{"compound": "TiNiAl₂", "space_group": "P4/mmm", "method": "PBEsol+DMFT", "largest lasting moment of a d shell in the paramagnet [μB]": 0.247, "largest instantaneous moment of a d shell [μB]": 1.658, "mass enhancement of the quasiparticles": 1.247}
{"compound": "NbRh", "space_group": "P2/m", "system": "(0 0 1) face, 11.3 Å thick film", "method": "PBEsol", "surface energy [J/m2]": 2.41}
{"compound": "ordered CdSiP₀.₅As₁.₅", "space_group": "C2", "system": "S_P, 1-in-4 replacement", "method": "r2SCAN", "substitution energy [eV]": 0.59}
{"compound": "BaSrCuGe", "space_group": "R3m", "system": "(11-20) face, 4.3 Å thick film", "method": "optB88-vdW", "work function [eV]": 2.68}
{"compound": "GaAlNP", "space_group": "Cm", "system": "Sb substituting for P (site 2 of 3), 1 in 9", "method": "r²SCAN+D3(BJ)-ATM", "substitution energy [eV]": 2.78}
{"compound": "Zr₂MoCu", "space_group": "Fm-3m", "system": "Hᵢ×, 32-atom cell, chemical potentials of the pure elements", "method": "PET-MAD-S 1.6 (machine-learned potential)", "formation energy [eV]": -0.25}
{"compound": "Sb₂H₈IBr", "space_group": "P4mm", "method": "rev-vdW-DF2", "bulk modulus [GPa]": 17}
{"compound": "W₂TiSi₂C₅", "space_group": "R3m", "system": "W_Si× (site 1 of 2), 40-atom cell, chemical potentials of the pure elements", "method": "PET-MAD-S 1.6 (machine-learned potential)", "formation energy [eV]": 1.66}
{"compound": "ordered W₀.₂Mo₀.₈S₂", "space_group": "Cm", "method": "r2SCAN", "hole mass (harmonic mean over directions) [m_e]": 0.703}
{"compound": "Ca₂HgBr₆", "space_group": "C2/m", "system": "two-dimensional (2D) nanosheet, 3-layer", "method": "r²SCAN+D3(BJ)", "cleavage energy [J/m2]": 0.19}
{"compound": "BaLaMn2S5", "space_group": "P4/mmm", "system": "I substituting for S (site 2 of 2), 1 in 20", "method": "r²SCAN+rVV10", "remark": "not the ground state; doubtful", "density of states within about 0.4 eV of the Fermi level [states/eV per atom]": 0.124}
{"compound": "Pt₉ZnSn₂", "space_group": "P4/mmm", "system": "V_Pt× (site 3 of 4), 24-site supercell", "method": "PBEsol", "remark": "doubtful: the average over energy may be far from the value at the Fermi level itself, and can even change the other way", "density of states within about 0.4 eV of the Fermi level [states/eV per atom]": 0.577}
{"compound": "ordered Hf₀.₅Zr₀.₅SSe", "space_group": "P3m1", "system": "Te_Se (site 4 of 4), 1-in-16 replacement", "method": "HSE06+D3(BJ)", "calculated widest gap near the Fermi level [eV]": 0.872, "calculated gap between filled and empty levels [eV]": 0.872}
{"compound": "RhPtSi", "space_group": "F-43m", "system": "Ir substituting for Pt, 1 in 8", "method": "MS-B86bl", "remark": "doubtful: it includes the strain energy of another functional's geometry", "substitution energy [eV]": 0.73}
{"compound": "Ti₂NAs", "space_group": "P6₃/mmc", "system": "V_As×, 32-atom cell, chemical potentials of the pure elements", "method": "r2SCAN", "formation energy [eV]": 2.50}
{"compound": "Rb₂CdSnCl₆", "space_group": "R-3", "system": "Ba_Rb, 1-in-8 replacement", "method": "PBEsol", "remark": "doubtful", "substitution energy [eV]": -0.91}